Compound; Space group; Functional; Hyperbolic bandwidth [eV]; Average interband ε₂ between 800 and 2500 nm
Bi3 Pt1 Te1; #11; r2SCAN+rVV10; 0.00; 46
Au1 Ca2 Ga3; #8; r2SCAN; 0.00; 27
Au1 Ca3 Ga3; #12; r2SCAN; 0.00; 29
Ca2RhIr3Ga4; P-4m2; r2SCAN; 0.00; 38
Al3 Pd4 Sc2; #64; r2SCAN; 0.00; 40
SrPt2Al9; I41/amd; r2SCAN; 0.00; 56
Au2 Mg3 Zn1; #123; r2SCAN; 0.00; 55
Co1 Cr1 Ru2; #123; r2SCAN; 0.00; 63